Calculated properties

[PBE] ordered Ta0.5Nb0.5C (#174) (remark: doubtful: it includes the strain energy of another functional's geometry): ΔE_f = -0.2 eV per atom
[LDA] NbTi3Si4 (Pm): ΔE_f = -0.8 eV per atom
[PBE+D4] AgCd2AlTe4 (#38) (remark: doubtful: it includes the strain energy of another functional's geometry): ΔE_f = -0.3 eV per atom
[SCAN] HfMoTiN3 (#156) (remark: doubtful: it includes the strain energy of another functional's geometry): ΔE_f = -1.4 eV per atom
[MACE-MPA-0 (machine-learned potential)] InGaS3 (#155): ΔE_f = -0.5 eV per atom
[PBEsol] ordered HgS0.5Se0.5 (#8) (remark: doubtful): ΔE_f = -0.2 eV per atom
[PBE] SnSiO4 (F-43m): ΔE_f = -2.0 eV per atom
[LDA] MoGaAs (I4mm): ΔE_f = -0.3 eV per atom
[PBE] NaCoZr2Cl11 (#12): ΔE_f = -1.5 eV per atom
[SevenNet-l3i5 (machine-learned potential)] Zr3Mo3GaSn (#146): ΔE_f = -0.3 eV per atom
[PET-OMat-S (machine-learned potential)] PtCuNi (#216): ΔE_f = 0.4 eV per atom
[MACE-MPA-0 (machine-learned potential)] Na2SnCl6 (#128): ΔE_f = -1.4 eV per atom
[PET-OMat-S (machine-learned potential)] TiAgAl2 (#225): ΔE_f = -0.1 eV per atom
[PBE] K4AsI (#139): ΔE_f = -0.6 eV per atom
[PET-OMat-S+D3(BJ) (machine-learned potential)] PbSnAs2 (#160): ΔE_f = 0.1 eV per atom
[PBE] Sr2HfNbO6 (#123) (remark: doubtful: it includes the strain energy of another functional's geometry): ΔE_f = -3.1 eV per atom
[PBE+U] GdPt2C (#180): ΔE_f = -0.5 eV per atom
[r2SCAN] FeRu (#221) (remark: not the ground state; doubtful): ΔE_f = 0.1 eV per atom
[PBEsol] NbMnC (#30): ΔE_f = -0.2 eV per atom
[PBE] CuGaO2 (#156): ΔE_f = -1.0 eV per atom
[r2SCAN] SrTaNb2O6 (#38) (remark: doubtful: it includes the strain energy of another functional's geometry): ΔE_f = -2.5 eV per atom
[PBE] CuAl3 (P4/mmm): ΔE_f = -0.1 eV per atom
[MACE-MPA-0 (machine-learned potential)] CaRu2HfO6 (#155): ΔE_f = -2.0 eV per atom
[LAK] PtPd2NiSi4 (#6) (remark: doubtful: it includes the strain energy of another functional's geometry): ΔE_f = -0.4 eV per atom
[SCAN] HfTi2Mo3N6 (#156): ΔE_f = -1.1 eV per atom
[PBE] Zn4InAlO7 (#194): ΔE_f = -1.8 eV per atom
[PET-OMat-S (machine-learned potential)] Mn6IrPt (P-6m2): ΔE_f = -0.2 eV per atom
[rev-vdW-DF2] ordered W0.5Mo0.5S0.75Te1.25 (#6): ΔE_f = -0.4 eV per atom
[LAK] ordered Cd0.875Mg0.125Se (#156) (remark: doubtful: it includes the strain energy of another functional's geometry): ΔE_f = -0.9 eV per atom
[AM05] Ca2Y2CBi2 (#187) (remark: doubtful: it includes the strain energy of another functional's geometry): ΔE_f = -0.3 eV per atom
[r2SCAN] MoWO5 (Pmc21) (remark: doubtful: it includes the strain energy of another functional's geometry): ΔE_f = -2.0 eV per atom
[rev-vdW-DF2] W2Mo2S7Se (Cm) (remark: doubtful: it includes the strain energy of another functional's geometry): ΔE_f = -1.0 eV per atom